Computed values

| Compound | Case | Functional | Remark | Base-10 logarithm of the product desorption rate constant in s⁻¹ at 250 °C |
|---|---|---|---|---|
| a-SiO2 with an OH site density of 4.1 sites/nm² | reaction O-H* + Ru(EtCp)2 → O-Ru(EtCp)* + EtCpH (Ru(EtCp)2 = bis(ethylcyclopentadienyl)ruthenium) at a full inhibitor layer of hexamethyldisilazane (bound by SiMe3(NHSiMe3) + H* → SiC3H9* + SiC3H11N; 2.8 per nm²), less one molecule per cell,, supercell area 1.45 nm², p_gas = 10 Pa | transition-state theory on optB88-vdW//r2SCAN+rVV10 | not checked against measurements; one patch of a glass that a learned potential made; the slab has a lower form; with estimated vibrations | 9.2 |
| amorphous HfO2 with 6.7 OH per nm² | reaction O-H* + Si3H8 → O-SiH(SiH3)2* + H2, 1.19 nm² cell, gas at 10 Pa | transition-state theory on ωB97M-V//r2SCAN+rVV10 | not checked against measurements; one patch of a glass that a learned potential made | 12.9 |